Crystal, Space group, Case, Functional, Remark, Result, measured
Rb4HCl2Br, P2/m, +0.5% [100] uniaxial strain, r²SCAN, -, lowest optical phonon frequency at Γ (imaginary shown as negative) 36.22 cm⁻¹, -
Y2ScAlN4, Pmmm, -, MACE-MPA-0+D3(BJ) (machine-learned potential), -, bulk modulus B_0 189 GPa, -
ZrTaIr2, Pm, -, r²SCAN, -, electronic DOS in a window of about ±0.2 eV centered on the Fermi energy 0.542 states/eV per atom; average band velocity magnitude at E_F 4.199 10⁵ m/s; Drude plasma energy ħω_p averaged over directions 4.386 eV; mean ρ_0 × λ over crystal directions 13.15 10⁻¹⁶ Ω m², -
BaBePH, P3m1, -, PBEsol, -, cell volume per atom 16.7 Å3/atom, -
ErLuV2O8, I-4, -, HSE06, -, reciprocal of the direction-averaged inverse hole effective mass 2.316 m₀; largest local spin magnetic moment μ_spin 2.977 μ_B, -
zinc blende gallium arsenide, -, shear strain of +6.75% between the [001] and [110] directions, HSE06, -, calculated electronic band gap 0.93 eV, "unstrained GaAs (zincblende, F-43m): band gap 1.43 eV"
SnCl3, C2/m, under an applied pressure of 2 GPa, r²SCAN+D3(BJ), "doubtful: the cells may differ in a second way, such as a distortion that only some of them made, so their differences needn't come from the stated change", theoretical density 3.354 g cm⁻³; average nearest-neighbour interatomic distance 2.307 Å; shortest Cl–neighbor distance in the first coordination shell 2.303 Å; longest center-to-vertex distance in the Cl coordination polyhedron 2.310 Å; volume change -18.81 %, -
BaPd2Ga, R-3m, -, r²SCAN, -, electronic DOS in a window of about ±0.2 eV centered on the Fermi energy 0.456 states/eV per atom; average band velocity magnitude at E_F 5.418 10⁵ m/s; Drude plasma energy ħω_p averaged over directions 4.787 eV; basal-plane Drude plasma energy ħω_p 5.651 eV; mean ρ_0 × λ over crystal directions 14.37 10⁻¹⁶ Ω m²; resistivity–mean free path product in the basal plane 10.58 10⁻¹⁶ Ω m², -
IrCo2Si3, P4/mmm, -, PET-OMAD-S (machine-learned potential), -, "second-order elastic constant C44 78.57 GPa; Poisson's ratio ν_H in the Hill approximation 0.397; speed of sound (longitudinal, polycrystalline) 5.703 km s⁻¹; transverse sound velocity v_t of the polycrystalline aggregate 2.357 km s⁻¹; Debye temperature from elastic constants 353.8 K", -
KNbO2, R3m, -, PET-OMat-S (machine-learned potential), -, cell volume per atom 13.2 Å3/atom, -
titanium(IV) nitride, R-3m, -, PET-OMat-S (machine-learned potential), -, "second-order elastic constant C44 89.32 GPa; Poisson's ratio ν_H in the Hill approximation 0.349; speed of sound (longitudinal, polycrystalline) 8.124 km s⁻¹; transverse sound velocity v_t of the polycrystalline aggregate 3.912 km s⁻¹; Debye temperature from elastic constants 606.1 K", -
HfZrGe2O8, Cm, under an applied pressure of 10 GPa, PBEsol, -, cell volume per atom 11.7 Å3/atom, -
Ga3SbN2, Cmc21, -, r²SCAN, -, theoretical density 6.356 g cm⁻³; average nearest-neighbour interatomic distance 2.098 Å; a-axis lattice constant 10.75 Å; cell length b 6.090 Å; cell parameter along the c axis 5.732 Å; average nearest-neighbor distance around N (CN = 4) 2.011 Å, -
Ir2CdGa, P4/mmm, -, PBEsol, without LO-TO splitting, highest phonon wavenumber at q = 0 (without LO–TO splitting) 226 cm⁻¹, -
CaHfNi2, P4/mmm, -, WC, -, cell volume per atom 17.6 Å3/atom, -
MgTaIr2, P4/mmm, -, LDA, -, electronic DOS in a window of about ±0.2 eV centered on the Fermi energy 0.581 states/eV per atom; average band velocity magnitude at E_F 5.646 10⁵ m/s, -